Formula  Symmetry  Case  Theory  Remark  Result
AgTe<sub>2</sub>  P-3m1  -  G₀W₀@r2SCAN  -  excited-electron lifetime at 2 eV from one-shot GW 3.0 fs; G0W0 electron inelastic mean free path at 2 eV 1.7 nm; G0W0 electron inelastic mean free path at 5 eV 2.4 nm; hot-hole lifetime at 2 eV (G0W0) 4.6 fs; hot-hole inelastic mean free path λ<sub>h</sub> at 2 eV from one-shot GW 4.0 nm
3R-CuRhO<sub>2</sub>  -  -  r2SCAN+U with the gap of HSE06, with independent particles  -  film extinction coefficient at 365 nm 0.55; 365 nm refractive index (RI) of the film 3.47
Bi<sub>7</sub>Te  Pnnm  no spin  r2SCAN+rVV10  -  cell volume per atom 35.0 Å³ per atom
YBeB  P-6m2  -  r2SCAN  -  largest site-resolved magnetic moment 0.11 Bohr magnetons; magnetization 0.09 T; absolute spin polarisation at the Fermi level 34 %; ferromagnetic stabilization energy relative to the lowest competing magnetic order 39 meV per magnetic atom
BeSiN2  P-42c  -  DD-RSH-CAM  -  theoretical VBM–CBM gap 5.72 eV
Ba<sub>4</sub>SrO<sub>5</sub>  I4/mmm  -  HSE06  -  formation energy -2.58 eV atom⁻¹
Heusler AgAuZn<sub>2</sub>  -  -  G₀W₀@r2SCAN  -  excited-electron lifetime at 2 eV from one-shot GW 25.1 fs; G0W0 electron inelastic mean free path at 2 eV 26.8 nm; G0W0 electron inelastic mean free path at 5 eV 6.0 nm; hot-hole lifetime at 2 eV (G0W0) 14.1 fs; hot-hole inelastic mean free path λ<sub>h</sub> at 2 eV from one-shot GW 15.4 nm
TlBiS<sub>4</sub>  Pcca  temperature: 300  r2SCAN+rVV10  -  phonon thermal conductivity κ<sub>ph</sub> in the direction where it is highest, from the Boltzmann equation with r2SCAN at 300 K 0.96 W/m-K; isotropic average of the lattice thermal conductivity tensor at 300 K without isotopic disorder (phonon Boltzmann equation, r2SCAN meta-GGA) 0.77 W/m-K; four-phonon scattering fraction for heat-carrying modes at 300 K from the Boltzmann transport equation with r2SCAN 14.0 %; cutoff MFP giving half of the total lattice thermal conductivity at 300 K by the BTE with the r2SCAN meta-GGA 5.2 nm; phononic thermal conductivity κ<sub>ph</sub> parallel to the crystallographic a axis at 300 K from the BTE at the r2SCAN level 0.96 W/m-K; r2SCAN lattice thermal conductivity κ<sub>L</sub> in the b direction at 300 K from the phonon Boltzmann equation 0.52 W/m-K
Y<sub>4</sub>GaS<sub>3</sub>  I4/mmm  -  r2SCAN  -  formation energy -1.94 eV atom⁻¹
Co<sub>2</sub>GaRh<sub>3</sub>S<sub>8</sub>  R-3m  -  r2SCAN+rVV10  -  net magnetic moment μ 0.00 μB per atom
CsInSb<sub>4</sub>  C2  temperature: 600, bands: hse06, carriers: electrons, doping: 19  r2SCAN's bands fitted to HSE06's (with spin-orbit coupling)  -  HSE06 band gap of the underlying bands, including spin–orbit coupling 1.43 eV
Li<sub>2</sub>Ag<sub>4</sub>Te<sub>3</sub>  P-3m1  -  r2SCAN+D4 with the gap of HSE06, with independent particles  -  film extinction coefficient at 248 nm 1.99; 248 nm refractive index (RI) of the film 2.84
Mo2TcSe  P4/nmm  -  r2SCAN  -  net magnetic moment μ 0.00 μB per atom
PbLaBi<sub>3</sub>Nb<sub>2</sub>O<sub>11</sub>Te  C2/m  (001) slab  r2SCAN  -  specific surface energy 0.56 J m⁻²
BaCdZnSb<sub>2</sub>  Pnma  -  HSE06+D3  -  theoretical VBM–CBM gap 0.45 eV
MgCoMo<sub>4</sub>O<sub>8</sub>  F-43m  temperature: 300  r2SCAN+U  -  four-phonon scattering fraction for heat-carrying modes at 300 K from the Boltzmann transport equation with r2SCAN+U 26.0 %; r2SCAN+U BTE phonon MFP at 50% thermal conductivity accumulation at 300 K 119.6 nm
KSr<sub>3</sub>Ti<sub>2</sub>Ta<sub>2</sub>O<sub>12</sub>  P-4m2  start: r²SCAN  G₀W₀@r2SCAN  -  excited-electron lifetime at 2 eV from one-shot GW 1.5 fs; G0W0 electron inelastic mean free path at 2 eV 0.3 nm; G0W0 electron inelastic mean free path at 5 eV 1.3 nm
pyrite-type MgSe<sub>2</sub>  -  -  r2SCAN  -  G 34 GPa; Young's modulus E 84 GPa
cubic PbMoO<sub>3</sub>  -  -  r2SCAN  -  net magnetic moment μ 0.00 μB per atom
NaInP2  P-421m  -  G₀W₀@r2SCAN (with r2SCAN's spin-orbit coupling added)  -  theoretical lowest direct energy gap at the G0W0 level including spin–orbit interaction 2.49 eV; theoretical ΔE<sub>g</sub> (direct minus fundamental, SOC-corrected G0W0) 0.66 eV
V<sub>4</sub>NiB<sub>4</sub>  Immm  -  r2SCAN  the magnetic order is undecided  net magnetic moment μ 0.00 μB per atom
Pt2SbTe2  P63/mmc  spin-orbit: if heavy  the Boltzmann equation for a metal (r2SCAN, scaled by Ziman's formula, with PBEsol's spin-orbit correction)  -  phonon contribution to the resistivity at 77 K from Ziman's formula with the r2SCAN functional and any spin-orbit coupling (SOC) correction 8.37 μΩ cm
Bi<sub>4</sub>ZnSi<sub>3</sub>O<sub>13</sub>  P6<sub>3</sub>  -  HSE06  -  theoretical VBM–CBM gap 4.77 eV
(OF<sub>2</sub>)(SF<sub>6</sub>)  Cm  -  the Bethe-Salpeter equation for an X-ray absorption spectrum (on r2SCAN's bands)  -  BSE absorption cross-section at the first O K-edge peak 10.35 Mb